(101) surface of α-cristobalite SiO₂ with a single-silanol density of 4.9 nm⁻², etch step (*NH)(*O)2SiF + HF(g) + NH3(g) → (*NH)(*O)SiF2 + *OH + NH3(g) (HF breaking the Si-O back bond, with NH3 as the proton's relay; NH in place of one of the site's O neighbours), in-plane cell area of 1.63 nm²
functional: HSE06-D3(BJ)//r²SCAN+rVV10 with a ωB97M-V cluster correction
remark: r2SCAN+rVV10 missed its lab check on barriers; a barrierless path may exist; a lower adsorbed state, with the proton already passed, may exist; the saddle may be that of another motion
intrinsic activation barrier (referenced to the adsorbed reactants): 1.05 eV

L12 Al₃Sc, Ge dopant on a Sc site (GeSc)
functional: RPBE
remark: not checked against measurements
triply degenerate eigenvalue of the elastic dipole tensor (> 0 for dilatation of the crystal): 1.3 eV

splitting of surface-bound NHN into surface-bound N₂ and one hydrogen adatom on the (001) face of beta-Mo₂N terminated by molybdenum and nitrogen
functional: rev-vdW-DF2
remark: not checked against measurements
energy change of the surface reaction, each species adsorbed on its own: -0.25 eV

(0001) surface of β-Si₃N₄ with OH and NH coverages of 6.0 and 6.0 nm⁻², Cl atom (in Cl3Hf; bonded to Hf; one of 3 alike) of the adsorbed product of the step O-H* + HfCl4 → O-HfCl3* + HCl, adsorbed at an areal density of 0.67/nm²
functional: r²SCAN ΔSCF on r²SCAN+rVV10 geometries
remark: not checked against measurements; the surface is metastable, as it has a lower form; the product may have lower forms
Cl 2p3/2 core-level shift with respect to Hf-bound Cl in gaseous HfCl₄: -0.66 eV
initial-state contribution to the Cl 2p3/2 core-level shift relative to Cl bonded to Hf in gas-phase HfCl₄: 0.15 eV
final-state component ΔE_final of the Cl 2p3/2 shift from Cl bonded to Hf in HfCl₄ gas: -0.81 eV

amorphous MoO3 with 4.1 OH per nm² (a model of molybdenum's native oxide), reaction Ru(dmpd)2 → Ru(dmpd)* + dmpd* (Ru(dmpd)2 = bis(2,4-dimethylpentadienyl)ruthenium), 1.46 nm² cell, gas at 10 Pa
functional: transition-state theory on r²SCAN+rVV10
remark: this method missed its lab check on sticking probabilities; a structure isn't fully relaxed; from a constrained structure, not a true saddle; includes a surface proton's move; its electronic state is in doubt; one patch of a glass that a learned potential made; with estimated vibrations
log10 of the prefactor of the reaction from the adsorbed state in s⁻¹ at 250 °C: 12.6
log k (base 10, k in s⁻¹) for the surface reaction from the adsorbed state at 250 °C: -11.8

extra S atom at an in-layer interstitial site of free-standing ML 2H-WS₂ at 2% tensile biaxial strain
functional: DFT-HSE06
remark: the same atoms are lower as another defect; such values missed their lab check
(0/+) thermodynamic transition level above the valence band edge: 0.28 eV
(0/+) thermodynamic transition level below the conduction band edge: 1.60 eV
vacuum-referenced (+1/0) charge transition level: -5.75 eV

isolated C⁰–Os⁰ atom pair, state: lowest found, energy reference: free atoms
functional: scalar-relativistic MP2
remark: not checked against measurements; lacks spin-orbit coupling, which matters here
pair interaction energy at an interatomic distance of 0.8 Å: 122.2 eV
pair interaction energy at an interatomic distance of 0.9 Å: 67.09 eV
pair interaction energy at an interatomic distance of 1 Å: 35.56 eV
pair interaction energy at an interatomic distance of 1.1 Å: 17.12 eV
pair interaction energy at an interatomic distance of 1.2 Å: 6.017 eV
pair interaction energy at an interatomic distance of 1.3 Å: -0.752 eV

HF₂⁻ attack on cluster-modeled low-k organosilicate (Si(CH₃)₂(OH)-OH) in water with Si-O bond rupture, extra explicit waters: 3, etchant: 1 M, mechanism: associative, path: alternative to the lowest found
functional: DLPNO-CCSD(T)/CBS//B3LYP-D4 plus ωB97M-V/SMD solvation
remark: this method missed its lab check
Δ‡G at 25 °C (greatest increase from the reactants or any preceding local minimum): 67.2 kJ mol⁻¹

GeClBr₂ + Br⁺ + 2e⁻ channel in the electron ionization of gas-phase GeClBr₃
functional: ωB97M-V//ωB97X-D3(BJ)
remark: not checked against measurements
thermochemical threshold at 0 K: 14.72 eV

MoO₂Br(ads) → MoO₂(ads) + Br(ads) on Si-terminated tetragonal MoSi₂(112)
functional: harmonic transition-state theory on RPBE//rev-vdW-DF2
log10 of the reverse rate constant in s⁻¹ at 300 °C, per site at unit coverages: 7.4

bare Pt(111), reaction MoF6 → MoF5* + F*, 1.07 nm² cell, gas at 10 Pa
functional: transition-state theory on rev-vdW-DF2//r²SCAN+rVV10
remark: this method missed its lab check on sticking probabilities; a higher saddle may lie on the way; a structure isn't fully relaxed; its electronic state is in doubt
activation energy of the reaction from the adsorbed state, from the local Arrhenius slope at 250 °C: 1.05 eV
log k (base 10, k in s⁻¹) for the surface reaction from the adsorbed state at 250 °C: 2.7
log10 of the gross forward rate per site in s⁻¹ at 250 °C, not corrected for the reverse reaction: -5.4

amorphous In-Zn oxide (In:Zn = 1:3), In atom (bonded to 6 O; 3.64 Å from the defect) at an O vacancy (charge 0; the missing O was bonded to 4 Zn; nearest metals Zn at 1.5 Å, Zn at 1.9 Å, Zn at 2.2 Å, Zn at 2.3 Å and Zn at 3.3 Å)
functional: LAK on r²SCAN geometries
remark: such values missed their lab check, which had only other elements; a learned potential made the glass; includes a lasting rearrangement of the glass
¹¹⁵In quadrupolar coupling constant C_Q: -126 MHz

gas-phase reaction BCl2(NEtMe) → BCl2 + NEtMe
functional: CCSD(T)//PBE0-D3(BJ)
remark: not checked against measurements
BDE_298: 523.2 kJ mol⁻¹

an isolated pair of neutral Se and Pt atoms, lowest electronic state found, relative to the separate atoms
functional: scalar-relativistic Hartree-Fock
remark: not checked against measurements
pair interaction energy at an interatomic distance of 0.35 Å: 9080.8 eV
pair interaction energy at an interatomic distance of 0.4 Å: 6239.0 eV
pair interaction energy at an interatomic distance of 0.45 Å: 4405.7 eV
pair interaction energy at an interatomic distance of 0.5 Å: 3144.0 eV
pair interaction energy at an interatomic distance of 0.6 Å: 1646.9 eV
pair interaction energy at an interatomic distance of 0.7 Å: 929.6 eV

amorphous HfO₂ with 6.7×10¹⁴ F atoms/cm², reaction Hf(OCH3)3* + F* + Si(CH3)3(OCH3)(g) → Hf(OCH3)4* + SiF(CH3)3(g) at a top Hf atom (originally bonded to 5 F and 1 O), cell area 1.19 nm²
functional: RPBE//r²SCAN+rVV10
remark: not checked against measurements; one patch of a glass that a learned potential made; the surface is metastable, as it has a lower form
ΔE of ligand uptake: 0.00 eV

gas-phase conversion of HfI₄ to HfClI₃ via protonolysis by HCl with release of HI
functional: transition-state theory with Eckart tunneling on CCSD(T)//ωB97X-D3(BJ)
remark: the same calculation in ωB97M-V missed its lab check on rates; its basis overbinds saddles with such heavy atoms, so the barrier is probably too low
log10 rate constant (cm3 molecule-1 s-1, 100 °C, high-P limit): -16.8
log10 rate constant (cm3 molecule-1 s-1, 200 °C, high-P limit): -15.8
log10 rate constant (cm3 molecule-1 s-1, 300 °C, high-P limit): -15.2
log10 rate constant (cm3 molecule-1 s-1, 400 °C, high-P limit): -14.7

2H-WS₂ (P63/mmc) with 12.5% of the W atoms replaced by V (2.3×10²¹ cm⁻³), layered bulk, neutral dopants in a periodic supercell, undoped r2SCAN+rVV10 lattice parameters, without SOC
functional: r²SCAN on r²SCAN+rVV10 geometries
remark: not checked against measurements
ΔE on doping, lowest split VBM level (minority spin): -0.865 eV
minority-spin spectral weight of the lowest level of the split valence band edge: 8 %
doping-induced valence-band-edge shift ΔE_v for the second-lowest split component (minority spin): 0.259 eV
2nd-lowest E_v sublevel spectral weight (minority spin): 91 %

wurtzite CdSe (P6₃mc), F interstitial (Fᵢ), μ_i = μ_i(pure element) for every species
functional: r²SCAN+rVV10 with HSE06 band edges
remark: a lower state may be missing; not checked against measurements
formation energy ΔE_f with the Fermi level at the center of the bandgap: -2.21 eV
preferred defect charge q with the electron chemical potential at mid-gap: -1 e

O-deficient site (V_O) with 2 H added, close to the a-Al₂O₃/a-InGaZn₄O₇ interface, z = 6.4 Å into amorphous InGaZn₄O₇, with z = 0 at interface 1
functional: DFT-HSE06
remark: one site in one model; one charge is only metastable; the glass itself may hold the carrier; the passivant doesn't stay bonded at the defect; a nearby site is lower; a lower state of another sort isn't counted; includes a wider rearrangement of the stack; this method missed its lab check
E_t − E_v (+2/0), a-InGaZn₄O₇: 2.84 eV

GaAs, C interstitial (Cᵢ), charge +1, spin 1/2, about C2v symmetry, nucleus: As with 4 Ga at 2.43 to 2.46 Å, 5.55 Å from the atom with the most spin, mean of 4 alike
functional: DD-PBE0 on HSE06 geometries
C_Q(⁷⁵As): 5.85 MHz
∫(ρ↑ − ρ↓) dV over the atom's Voronoi cell: 0.013 electrons

isolated Sc⁰–Te⁰ atom pair, lowest electronic state obtained, classical binary collision, repulsive part of the potential only, energy in the centre-of-mass frame
functional: scalar-relativistic ωB97M-V
remark: not checked against measurements
momentum-transfer cross section at 100 eV: 4.87 Å²
momentum-transfer cross section at 300 eV: 2.91 Å²
momentum-transfer cross section at 1000 eV: 1.46 Å²
momentum-transfer cross section at 3000 eV: 0.737 Å²

reaction Ti(CH3)Cl3(g) + Al(CH3)3(g) → TiAl(s) + 1/2 C2H6(g) + 3 CH3Cl(g)
functional: ωB97M(2) with measured sublimation enthalpies and rev-vdW-DF2's formation energy of the solid
remark: the same calculation in ωB97M-V missed its lab check
reaction enthalpy at 298 K: 2.89 eV

InAs (F4̄3m), interstitial Cu atom at an intrinsic stacking fault (ISF) on (111), charge state +1, relative to its most stable bulk site on the lower-energy side of the polar fault
functional: PBEsol on rescaled r²SCAN geometries (VASP)
remark: not checked against measurements; uncertain by about 0.005 eV from the potential step across the fault
E_site (0.3 Å from the fault midplane toward the anion face, neighbors: 3 As): -0.015 eV

polycrystalline MnP-type NiSi wire with 0.5 nm of insulating liner, aspect ratio of 2, T = 295 K, totally diffuse walls, grain length matching line width
functional: r²SCAN + a Boltzmann-Landauer line model
remark: not checked against measurements; some of the line model's inputs missed their lab checks; the comparison may favor copper; the grain boundaries' resistance may not be converged; the grain boundaries' resistance may depend on the cell
ratio of line resistance to that of Cu with a 2 nm liner, 10 nm trench: 2.27
ratio of line resistance to that of Cu with a 2 nm liner, 20 nm trench: 3.60
ratio of line resistance to that of Cu with a 2 nm liner, 50 nm trench: 4.62

clean Al(100) surface after uptake of 25.1 H atoms/nm², reaction H(g) → H(surface), cell area 1.27 nm²
functional: rev-vdW-DF2//r²SCAN+rVV10
remark: r2SCAN+rVV10 missed its lab check; a rebuilt layer, which a real surface needn't reach
avg. reaction energy, zero to current coverage: -2.41 eV

Cl-covered W(110) (0.9 Cl atoms per nm² on the terrace), etch step *WO2 + *Cl → WO2Cl(g) (the W is an adatom, and takes Cl from the terrace), cell area 1.13 nm²
functional: r²SCAN+rVV10
remark: not checked against measurements
reaction energy to the adsorbed products, before desorption: 0.69 eV
E_rxn to the adsorbed product (lowest-energy configuration found): 0.60 eV

amorphous InGaZnO₄, O atom (of a hydroxyl; neighbours Ga at 1.91 Å (which has 5 O), In at 2.27 Å (6 O), In at 2.57 Å (6 O); H at 0.982 Å; 0.98 Å from the defect) at interstitial H (charge +1; as a hydroxyl; nearest metals Ga at 2.4 Å, In at 2.5 Å, In at 2.7 Å, In at 2.9 Å and In at 3.0 Å)
functional: r²SCAN with a full core hole
remark: such values missed their lab check; a learned potential made the glass
change in oxygen K-edge X-ray absorption onset energy from that of the same atom without the defect: 1.89 eV
O K-edge absorption centroid shift relative to the same atom without the defect: 1.13 eV

4H-SiC(0001), with one OH on each top Si atom, reaction O-H* + HfCl4 → O-HfCl3* + HCl (first ligand exchange), surface supercell of 0.98 nm²
functional: r²SCAN+rVV10
remark: on the hexagonally stacked one of this polytype's two terraces
ΔE_ZPE of the intrinsic activation barrier (adsorbed state → TS): -0.09 eV
zero-point vibrational energy (ZPVE) correction to the TS energy, relative to the separated reactants: -0.07 eV
zero-point vibrational contribution to ΔE_ads in the pre-reaction state: 0.03 eV
zero-point vibrational energy (ZPVE) correction to the reaction energy between separated reactants and separated products: -0.12 eV

gas-phase dissociative electron attachment e⁻ + GeH2(OMe)2 → GeH2(OMe) + OCH3⁻
functional: PBE0-D3(BJ)//ωB97X-D3(BJ)
remark: not checked against measurements
thermochemical threshold at 0 K: 2.28 eV

aqueous conversion of [Cd(HO2)3(H2O)2]⁻ (distorted trigonal bipyramidal, singlet, ligand bound by 3 O, protonated at O ×3) to [Cd(HO2)2(H2O2)(OH)(H2O)]⁻ (trigonal bipyramidal, singlet, ligand bound by 2 O and 1 OH, protonated at O ×3 and coordinated O), balanced by liquid water; ligand, in any protonation state: peroxide
functional: r²SCAN-D4/SMD//B3LYP-D4 with no outer waters
remark: not checked against measurements
Gibbs energy change under standard-state conditions at 25 °C: -3.5 kJ mol⁻¹

third transition state in the aqueous cleavage of the Si-O bond of Si(CH3)(OH)2-OSiH3 (a cluster model of a low-k organosilicate) by two HF, 3 further explicit waters, etchant at 1 mol/L, its parts already together, associative path; at this point: Si-O breaks
functional: ωB97M-V/SMD//B3LYP-D4
Wiberg bond index of the Si–O bond to the leaving group: 0.18
IAO partial charge of the central Si: 1.86 e
IAO atomic charge on the departing O atom: -0.88 e

N on O's site in amorphous Ga-Zn oxide (Ga:Zn = 1:5), at an O site originally bonded to Zn at 1.90 Å, Zn at 1.95 Å, Zn at 1.99 Å, Zn at 2.06 Å, Fermi level at the conduction band minimum, against ½N2 and ½O2
functional: DFT-r2SCAN
remark: a learned potential made the glass; not checked against measurements, and a related check on crystals missed; a single hole may be bound too weakly; one site in one model
ΔE_f (charge 0): 4.39 eV